Simulation summary

Compound, Space group, System, Method, Remark, Result
FePtNi10, C2/m, -0.8% axial strain in the [010] direction, EAM (force field), without LO-TO splitting, highest-frequency Γ mode without LO–TO splitting 317 cm^-1
CaCdCu4O6, Pmm2, "biaxial ε∥ = +1.5%, (100) plane", r²SCAN, -, lowest zone-center optical phonon frequency (negative if imaginary) 74.35 cm^-1
BeCuP, F-43m, -, evGW0@r²SCAN, -, calculated minimum direct band gap 2.006 eV
CsKSb2SSe3, P1, "biaxial ε∥ = -2.25%, (001) plane", HSE06, -, calculated Eg 2.3 eV
CaO2, Immm, -, HSE06, without LO-TO splitting, highest-frequency Γ mode without LO–TO splitting 962 cm^-1
GaAl5N4P2, P3m1, -, PBEsol, -, enthalpy of formation -0.8 eV per atom
Ti2Ga, P6_3/mmc, -, PET-OMAD-S (machine-learned potential), -, elastic stiffness coefficient c44 62.97 GPa; Hill-averaged Poisson ratio 0.297; isotropic aggregate VP 5.857 km/s; polycrystalline shear wave velocity 3.148 km/s; Debye characteristic temperature from elastic data 419.3 K
BaMg2AgZn, I4mm, -, optPBE-vdW, -, volume per atom 27 Å³/atom
ScInBiO2, I4mm, -, r²SCAN, -, a-axis length 3.731 Å; c lattice constant 13.13 Å; theoretical density 7.280 g/cm³; nearest-neighbor distance averaged over all atoms 2.345 Å; minimum first-shell distance around Bi 3.347 Å; longest Bi bond length in the first coordination shell 3.794 Å
SrO2, Cmcm, "+2.25% uniaxial strain along [001], other dimensions held", HSEsol, -, calculated Eg 4.3 eV
Zn4SeTe3, Pmm2, -, PET-MAD-S 1.6+D3(BJ) (machine-learned potential), -, enthalpy of formation -0.6 eV per atom
CoPt8, I4/mmm, -, PBEsol, -, density of states within about 0.2 eV of the Fermi energy 1.383 states/eV per atom; spin polarisation near the Fermi level -33.01 %; G_VRH 95.50 GPa; Young's modulus (Voigt–Reuss–Hill average) 257.2 GPa; elastic stiffness coefficient c11 418.1 GPa; elastic stiffness coefficient c12 185.5 GPa
CoRh2Pd, I-4m2, -, LDA, -, density of states within about 0.2 eV of the Fermi energy 1.776 states/eV per atom; mean magnitude of the group velocity on the Fermi surface 2.428 10⁵ m/s; spin polarisation near the Fermi level -11.66 %; largest local magnetic moment (spin contribution) 1.811 μ_B
Ni2CuAl, P4/mmm, -, PBEsol, -, lowest zone-center optical phonon frequency (negative if imaginary) 185.3 cm^-1; phonon-limited basal-plane resistivity at room temperature 10.81 micro-ohm cm; phonon contribution to the c-axis resistivity at room temperature 6.302 micro-ohm cm; electron-phonon coupling constant λ 0.110; conduction-electron mean free path at room temperature 21.80 nm
Y2ScIn3Se6, C2/m, -, MACE-MPA-0 (machine-learned potential), -, polycrystalline shear wave velocity 2.076 km/s; Debye characteristic temperature from elastic data 224.9 K
InSiCN, P3m1, -, r²SCAN, -, directionally averaged hole effective mass (harmonic mean) 0.540 m0; G_VRH 105.2 GPa; Young's modulus (Voigt–Reuss–Hill average) 262.9 GPa; elastic stiffness coefficient c11 322.0 GPa; elastic stiffness coefficient c12 94.28 GPa